crystal	system	theory	remark	result
gaseous GaMe2(SMe)	name: (methanethiolato)dimethylgallium	binary-encounter-Bethe (BEB) theory on Hartree-Fock orbitals with an ωB97M-V threshold	not checked against measurements	maximum total EI cross section 15.6 Å²; energy of the electron-impact ionisation cross-section maximum 70 eV
gaseous CH2SiH3	name: silylmethyl radical	binary-encounter-Bethe (BEB) theory on Hartree-Fock orbitals with an ωB97M-V threshold	-	maximum total EI cross section 6.99 Å²
gaseous HfF2(OH)	name: difluoro(hydroxo)hafnium	binary-encounter-Bethe (BEB) theory on Hartree-Fock orbitals with an ωB97M-V threshold	not checked against measurements; Hartree-Fock's electronic state may differ from DFT's	maximum total EI cross section 7.40 Å²; energy of the electron-impact ionisation cross-section maximum 99 eV
gaseous ClF2	name: chlorine difluoride	binary-encounter-Bethe (BEB) theory on Hartree-Fock orbitals with an ωB97M-V threshold	not checked against measurements	maximum total EI cross section 4.70 Å²; energy of the electron-impact ionisation cross-section maximum 107 eV
gaseous FeF2(CO)3	name: tricarbonyldifluoroiron	binary-encounter-Bethe (BEB) theory on Hartree-Fock orbitals with an ωB97M-V threshold	not checked against measurements; Hartree-Fock's electronic state may differ from DFT's	maximum total EI cross section 12.1 Å²; energy of the electron-impact ionisation cross-section maximum 113 eV
gaseous GaMe(tBu)	name: (tert-butyl)(methyl)gallium	binary-encounter-Bethe (BEB) theory on Hartree-Fock orbitals with an ωB97M-V threshold	not checked against measurements	maximum total EI cross section 17.2 Å²; energy of the electron-impact ionisation cross-section maximum 72 eV
gaseous Cu(acac)(PH3)	name: (acetylacetonato)(phosphine)copper	binary-encounter-Bethe (BEB) theory on Hartree-Fock orbitals with an ωB97M-V threshold	not checked against measurements; its ionization threshold is unsure; Hartree-Fock's electronic state may differ from DFT's	maximum total EI cross section 20.5 Å²; energy of the electron-impact ionisation cross-section maximum 88 eV
gaseous AsCl2(SH)	name: dichloro(sulfanyl)arsine	binary-encounter-Bethe (BEB) theory on Hartree-Fock orbitals with an ωB97M-V threshold	not checked against measurements	maximum total EI cross section 13.4 Å²; energy of the electron-impact ionisation cross-section maximum 66 eV